DFT results

crystal & space group & case & functional & substitution energy E$_{sub}$ [eV] \\
\hline
rhombohedral La$_4$Ti$_3$O$_{12}$ & R$\bar{3}$, No. 148 & Y incorporated on the La sublattice (6-fold site), 1 in 12 & hybrid DFT (HSE06) & 0.13 \\